FeAl2Ge (space group P2/m)
functional: r2SCAN meta-GGA
formation energy per atom: -0.2 eV per atom

Lu₃O₄ (space group C2/m)
functional: r2SCAN+rVV10
formation energy per atom: -3.7 eV per atom

La₂FeVO₆ (space group P2₁/c)
functional: r2SCAN+U
formation energy per atom: -3.0 eV per atom

Ti2GeN (space group P63/mmc)
functional: r2SCAN meta-GGA
formation energy per atom: -1.3 eV per atom

L10 NiPd (space group P4/mmm)
functional: GGA-PBEsol
formation energy per atom: 0.0 eV per atom

Co3B2 (space group Pnnm)
functional: GGA-PBEsol
formation energy per atom: -0.3 eV per atom

NaPb₃PmO₅ (space group P1̄)
functional: r2SCAN meta-GGA
formation energy per atom: -1.8 eV per atom

Hf₂Cr (space group P4/nmm)
functional: r2SCAN+rVV10
formation energy per atom: 0.5 eV per atom

BaY₂TiO₆ (space group Cmc2₁)
functional: r2SCAN meta-GGA
formation energy per atom: -3.5 eV per atom

Mg2Sc2Te5 (space group C2/m)
functional: r2SCAN+rVV10
formation energy per atom: -1.3 eV per atom

BeSiN2 (space group R-3m)
functional: r2SCAN meta-GGA
formation energy per atom: -0.8 eV per atom

Mn₅AgGe₄ (space group Amm2)
functional: r2SCAN meta-GGA
formation energy per atom: -0.1 eV per atom

YZn₃GaBi₄ (space group I4mm)
functional: r2SCAN+rVV10
formation energy per atom: -0.1 eV per atom

MnGaSi (space group Imma)
functional: r2SCAN meta-GGA
formation energy per atom: -0.1 eV per atom

MgNi2H3 (space group Cmce)
functional: r2SCAN meta-GGA
formation energy per atom: -0.2 eV per atom

BaLa₅Ir₃ (space group C2/m)
functional: r2SCAN meta-GGA
formation energy per atom: -0.6 eV per atom

ZrTa₂N₂ (space group R3̄m)
functional: GGA-PBEsol
formation energy per atom: -1.3 eV per atom

Gd3In5O12 (space group R-3)
functional: r2SCAN meta-GGA
formation energy per atom: -2.5 eV per atom

RuWO₄ (space group P4̄2₁m)
functional: r2SCAN meta-GGA
formation energy per atom: -1.8 eV per atom

RbTlFeCrVO₅(PO₄) (space group C2/m)
functional: r2SCAN+U
formation energy per atom: -2.2 eV per atom

TaC₂O₆ (space group Imma)
functional: r2SCAN+rVV10
formation energy per atom: -2.0 eV per atom

YTh₃Cr₈Al₆C₆ (space group Cm)
functional: r2SCAN meta-GGA
formation energy per atom: -0.3 eV per atom

GaTi2SiN5 (space group P4/nmm)
functional: r2SCAN meta-GGA
formation energy per atom: -1.0 eV per atom

TaMoMn₄Al₂ (space group P4/mmm)
functional: r2SCAN meta-GGA
formation energy per atom: -0.2 eV per atom